- low-density a-InGaZnO$_{4}$ (ρ = 5.24 g/cm³), O atom (bonded to 1 In, 1 Ga and 2 Zn; to 1 In, 1 Ga and 1 Zn without the defect; 3.09 Å from the defect) at interstitial H (charge -1; as a hydroxyl; nearest metals Ga at 2.5 Å, In at 2.6 Å, Zn at 2.8 Å, In at 3.0 Å and In at 3.1 Å): LAK on r²SCAN geometries (remark: such values missed their lab check; a learned potential made the glass; metals trap two of the electrons, and in HSE06 such forms are almost never as stable as charge +1) ¹⁷O C_Q 3.44 MHz
- amorphous multicomponent oxide with In, Ga and Zn cations in a mole ratio of 5:1:3, O atom (bonded to 3 In and 1 Zn; 3.06 Å from the defect) at an O vacancy (charge 0; the missing O was bonded to 3 In; nearest metals In at 2.0 Å, Zn at 2.2 Å, In at 2.4 Å, In at 2.5 Å and In at 2.9 Å): r²SCAN (remark: such values missed their lab check; a learned potential made the glass; the structure isn't a minimum in HSE06; it may ionize in a larger cell) ¹⁷O C_Q 2.79 MHz, η (EFG) 0.85
- amorphous gallium-zinc oxide (1:1 Ga:Zn), O atom (bonded to 2 Ga and 1 Zn; 3.04 Å from the defect) at an O vacancy holding one H (charge -1; as H on metal; the missing O was bonded to 2 Ga and 2 Zn; nearest metals Ga at 1.5 Å, Ga at 1.6 Å, Zn at 1.9 Å, Zn at 2.4 Å and Zn at 2.9 Å): HSE06 on r²SCAN geometries (remark: such values missed their lab check; a learned potential made the glass; metals trap two of the electrons, and in HSE06 such forms are almost never as stable as charge +1) ¹⁷O C_Q 5.35 MHz
- amorphous multicomponent oxide with In, Ga and Zn cations in a mole ratio of 1:3:6, O atom (bonded to 2 Ga and 1 Zn; 3.93 Å from the defect) at an O vacancy holding one H (charge +1; as H on metal; the missing O was bonded to 2 Ga and 1 Zn; nearest metals Ga at 1.8 Å, Zn at 2.3 Å, Ga at 2.3 Å, Zn at 3.1 Å and Ga at 3.1 Å): r²SCAN (remark: such values missed their lab check; a learned potential made the glass) ¹⁷O C_Q 5.76 MHz, η (EFG) 0.54
- amorphous multicomponent oxide with In, Ga and Zn cations in a mole ratio of 2:1:1, O atom (bonded to 3 In and 1 Ga; 3.05 Å from the defect) at an O vacancy holding one H (charge +1; as H on metal; the missing O was bonded to 1 In, 1 Ga and 1 Zn; nearest metals Ga at 1.8 Å, In at 2.3 Å, Zn at 2.6 Å, Ga at 3.3 Å and Zn at 3.5 Å): r²SCAN (remark: such values missed their lab check; a learned potential made the glass) ¹⁷O C_Q 2.78 MHz, η (EFG) 0.68
- amorphous In-Zn oxide (In:Zn = 1:1), O atom (bonded to 1 In and 3 Zn at 1.99 to 2.13 Å), defect-free, quenched sample 3: HSE06 on r²SCAN geometries (remark: such values missed their lab check; a learned potential made the glass) ¹⁷O C_Q -3.05 MHz
- amorphous multicomponent oxide with In, Ga and Zn cations in a mole ratio of 1:1:2, O atom (bonded to 2 In, 1 Ga and 1 Zn; 2.98 Å from the defect) at an O vacancy holding one H (charge +1; as H on metal; the missing O was bonded to 1 In, 1 Ga and 2 Zn; nearest metals Zn at 2.0 Å, Zn at 2.0 Å, In at 2.2 Å, Ga at 2.5 Å and Zn at 3.4 Å): HSE06 on r²SCAN geometries (remark: such values missed their lab check; a learned potential made the glass; the sign means little, as η is near 1) ¹⁷O C_Q 2.53 MHz
- amorphous multicomponent oxide with In, Ga and Zn cations in a mole ratio of 3:1:1, O atom (bonded to 2 In and 2 Zn at 1.99 to 2.19 Å), sample 4, generated by quenching, no defect introduced: r²SCAN (remark: such values missed their lab check; a learned potential made the glass) ¹⁷O C_Q 2.12 MHz, η (EFG) 0.68